First-principles data

a search for hops corrected in HSE06 (with a learned potential, which alone relaxed some or all structures) gives CuAlGeSe4 [I-4] (ion: Cu, by: vacancy, directions: 1) a HSE06 migration energy for vacancy-mediated Cu diffusion along the most favorable pathway of 1.03 eV.